Crystal	Space group	Theory	Magnetic moment per atom [μB per atom]
KLiMnO3	No. 63	r2SCAN	0.00